Calculated properties

compound & space group & theory & bulk modulus B [GPa] \\
\hline
Mg(NH3)2Cl2 & Imma & r2SCAN+rVV10 & 25 \\
FeO$_4$Ta & P2/c, monoclinic & r2SCAN+U & 211 \\
Mn$_3$Pd$_{12}$Pt & P4/mmm, tetragonal & r2SCAN & 173 \\
Ag$_2$CeK$_2$Se$_4$ & C2/m, monoclinic & r2SCAN+rVV10 & 36 \\
CaRh$_4$Y$_3$ & P4/mmm, tetragonal & r2SCAN & 106 \\
ScPd4Au & Cmmm & r2SCAN & 163 \\
C7H9CoNO7 & P-1 & r2SCAN+U+rVV10 & 40 \\
Rh$_6$SbSn & Fm$\bar{3}$m, cubic & r2SCAN & 224 \\
Ba2Bi2O2Te3 & C2/m & r2SCAN+rVV10 & 37 \\
Zn2SnSb2 & I4cm & r2SCAN+rVV10 & 53 \\
BaIrNiZn & R3m, rhombohedral & r2SCAN & 79 \\
Mg$_3$Y$_3$Zn$_8$ & Immm, orthorhombic & r2SCAN & 69 \\
MnMo2O8 & P-1 & r2SCAN+U+rVV10 & 44 \\
SrMg3 & R-3m & r2SCAN & 29 \\
Cs3PtO2 & Pnnm & r2SCAN+rVV10 & 26 \\
C$_8$H$_{15}$NO$_2$ & P$\bar{1}$, triclinic & r2SCAN+rVV10 & 17 \\
Cu$_2$Mn$_3$S$_8$Ti & R$\bar{3}$m, rhombohedral & r2SCAN & 88 \\
Cu2WTe4 & P-42m & r2SCAN+rVV10 & 25 \\
V$_2$W$_7$ & P$\bar{3}$m1, trigonal & r2SCAN & 293 \\
ordered Zr$_{0.5}$Ti$_{0.5}$GeTe & P4mm, tetragonal & r2SCAN+rVV10 & 50 \\
Sb$_3$Sc$_2$Y & I4/mmm, tetragonal & r2SCAN+rVV10 & 69 \\
MnTa$_2$ & I4/mmm, tetragonal & r2SCAN & 236 \\
Hf3Fe2Rh & P4/mmm & r2SCAN & 167 \\
B$_{10}$RhY$_2$ & Pbam, orthorhombic & r2SCAN & 195 \\